Simulation summary

At the r²SCAN+rVV10 shifted to the HSE06 gap level, AlInTe3 [Cc] shows a refractive index at 589 nm (nearly perpendicular to the bc plane) of 3.33, a refractive index at 589 nm (along b) of 3.46 and a refractive index at 589 nm (at 4° from c) of 4.06.

According to r2SCAN, AgNi3O [Pm-3m] has a shear modulus of 59.1 GPa, a Young's modulus of 158 GPa, a Poisson ratio of 0.33, a density of 8.78 g/cm³, a hydrostatic bulk modulus of 156 GPa and a universal anisotropy index of 0.04.